Formula, Space group, Case, Method, Remark, p-orbital spin population in the atom's PAW sphere [electrons]
monoclinic HfO2, No. 14, "Co_Hf center, charge +2, spin 3/2, about C1 symmetry, nucleus: O with 1 Co at 1.90 Å and 3 Hf at 2.17 to 2.29 Å, 1.9 Å from the atom with the most spin", HSE06, "a lower, rearranged state exists; the ground state is unsure", -0.063
alpha-quartz SiO2, No. 154, "B_i center, charge +2, spin 1/2, about C1 symmetry, nucleus: O with 2 Si at 1.59 to 1.63 Å, 2.67 Å from the atom with the most spin", HSE06, this charge is never the stable one, 0.034
theta-Al2O3, -, "Va_O center, charge +1, spin 1/2, on the O site with 3 Al at a mean 1.83 Å, about Cs symmetry, nucleus: O with 3 Al at 1.76 to 1.84 Å, 3.42 Å from the atom with the most spin, mean of 2 alike", HSE06, this charge is never the stable one, 0.012